Calculated properties

H₂S adsorbed on the hydroxylated (11̄02) surface of α-Al₂O₃ carrying 4.1 terminal and 4.1 bridging OH per nm² (coverage 0.82 per nm², reacted: split into SH (on Al) and H (on O), 1 S-H bond opened) was studied in rev-vdW-DF2//r²SCAN+rVV10 (remark: not checked against measurements; other products may be lower), where its adsorption energy with surface reaction, referenced to the gas-phase molecule (exothermic negative) equals -1.40 eV.
Within r²SCAN, an O atom (neighbours Ga at 1.81 Å (which has 3 O), Ga at 1.88 Å (4 O), Ga at 1.97 Å (5 O); 1.94 Å from the defect) at an O vacancy (charge +1; the missing O was bonded to 3 Ga; nearest metals Ga at 1.7 Å, Ga at 1.7 Å, Ga at 1.9 Å, Ga at 3.2 Å and Zn at 3.3 Å) in amorphous GaZnO_x (Ga/Zn = 5/1) (remark: not checked against measurements; a learned potential made the glass; this form is never the stable one in HSE06) is found to have an isotropic component of the ¹⁷O hyperfine tensor of -43.6 MHz, a ¹⁷O hyperfine tensor eigenvalue closest to zero of -27.1 MHz, a ¹⁷O hyperfine coupling Ayy (intermediate-magnitude principal value) of -27.5 MHz and a ¹⁷O hyperfine principal value (largest in magnitude) of -76.1 MHz.
The reaction AsH3(g) → AsH2* + H* (dissociative adsorption) at the two atoms of one dimer (bare Si and bare Si) on clean Si₀.₅Ge₀.₅(001)-(2×1) strained to Si (−2.0%) (cell cross-section 2.36 nm² parallel to the surface) was studied in transition-state theory on r²SCAN+rVV10 (remark: this method missed its lab check on barriers; one random arrangement of the alloy), where its base-10 logarithm of the per-site rate (s⁻¹, per free site) of barrier crossing from the gas at 1 Torr and 400 °C equals 4.6, its base-10 logarithm of the per-site rate (s⁻¹, per free site) of barrier crossing from the gas at 1 Torr and 600 °C equals 4.1, its base-10 logarithm of the per-site rate (s⁻¹, per free site) of barrier crossing from the gas at 1 Torr and 800 °C equals 3.9, its base-10 logarithm of the per-site rate (s⁻¹, per free site) of barrier crossing from the gas at 1 Torr and 1000 °C equals 3.7, its log10 k (s⁻¹) for barrier crossing from the adsorbed state, 400 °C equals 7.4 and its log10 k (s⁻¹) for barrier crossing from the adsorbed state, 600 °C equals 8.6.
Within PW6B95-D3(BJ)//ωB97X-D3(BJ), the gas-phase abstraction Rh(MeCp)(chd) + H → Rh(cyclo[C(CH2)CHCHCHCH])(chd) + H2 (chd: 1,3-cyclohexadiene) (remark: the same calculation in ωB97M-V missed its lab check on transition metals' reaction enthalpies) is found to have a ΔHr(T = 298 K) of -57.9 kJ mol⁻¹.